First-principles data

An O vacancy holding one H (charge -1; with two electrons trapped on metals) in low-density a-InGaZnO4 model with ρ = 5.53 g·cm⁻³ was studied in r2SCAN meta-GGA (remark: not checked against measurements; a learned potential made the glass; without the cell's charged background, about 0.2 eV higher per unit of positive charge; with the core hole its sign may differ; some sites may ionize in a larger cell; some sites aren't minima in HSE06; some sites include a lasting rearrangement of the glass; most sites are probably less stable than at charge +1), where its O 1s core-level shift ΔEB in the initial-state approximation, averaged over all O within 4 Å of the defect and referenced to those atoms without the defect (mean value for 24 sites) equals -0.06 eV, its initial-state O 1s core-level shift (CLS) in binding energy, averaged over O within a 4 Å radius of the defect versus the same atoms in the pristine host, lowest among 24 defect sites equals -0.29 eV and its initial-state O 1s BE shift (avg. over O within 4 Å of the defect vs. same atoms without it, max. of 24 sites) equals 0.20 eV.

the gas-phase reaction IrCl(PF3)2 → IrCl(PF3) + PF3 was studied in ωB97M(2)//PBE0-D3(BJ) (remark: not checked against measurements; spin-orbit coupling is treated only roughly), where its bond-breaking enthalpy at 298 K equals 281.4 kJ mol⁻¹.

Within transition-state theory on HSE06-D3(BJ)//r2SCAN+rVV10, the reaction C2H6ClOSi* + H* → C2H7ClOSi at a full inhibitor layer of dichlorodimethylsilane (bound by SiMe2Cl2 + H* → SiC2H6Cl* + HCl; 3.6 per nm²) on amorphous Al2O3 with 7.2 OH per nm² (1.11 nm² cell) (remark: r2SCAN+rVV10 missed its lab check on layers' densities and losses; one patch of a glass that a learned potential made; the slab has a lower form) is found to have an Arrhenius activation energy of the forward reaction at 250 °C of 0.61 eV, a log10(kf/s⁻¹) at 250 °C of 6.9, a base-10 logarithm of the reverse rate coefficient in s⁻¹ at 250 °C of 12.5, an Ea for desorption of the gaseous product (Arrhenius, 250 °C) of 0.77 eV and a lg(k_des/s⁻¹) for gaseous product desorption, T = 250 °C of 11.2.

Within HSE06+rVV10 on r2SCAN+rVV10 geometries, single Nb adatom on a free-standing pristine 1H-WS2 monolayer (remark: the same calculation in r2SCAN+rVV10 missed its lab check) is found to have an energy at the penetration transition state, referenced to the free atom of 0.46 eV.

Within rev-vdW-DF2//r2SCAN+rVV10, the removal of one surface atom as Ni(g) on initially bare NiAl(110), after adsorbing 8.7 N per nm² (0.92 nm² cell) (remark: not checked against measurements; a rebuilt layer, which a real surface needn't reach; an upper bound; r2SCAN+rVV10's magnetism here may be an artefact; this coverage is unstable against its neighbours, or a lower structure was missed) is found to have an energy cost of removal at the easiest site found, with any ligands abstracted from the surface of 4.84 eV.

the gas-phase reaction BiMe2(NCO) → BiMe2 + NCO was studied in a collision-limit estimate on PBE0-D3(BJ) (remark: not checked against measurements), where its log₁₀ of the upper-bound high-pressure-limit rate coefficient in s⁻¹ at 200 °C equals -16.1, its log₁₀ of the upper-bound high-pressure-limit rate coefficient in s⁻¹ at 300 °C equals -10.2 and its log₁₀ of the upper-bound high-pressure-limit rate coefficient in s⁻¹ at 400 °C equals -6.0.

the first intermediate in the aqueous cleavage of the Si-Si bond of Si(OH)3-SiH3 (a cluster model of silicon) by NH2O⁻ (3 further explicit waters, etchant at 1 mol/L, associative path; at this point: adduct) was studied in B3LYP-D4/C-PCM, where its Si–Si(leaving group) distance equals 2.366 Å.

Within r2SCAN+rVV10, an adsorbed Cu monomer on two Cu monolayers grown pseudomorphically on Ir(111) (remark: not checked against measurements; the program warned about an electronic state; the added element's arrangement is assumed) is found to have an activation energy for adatom exchange with a surface atom of 0.409 eV.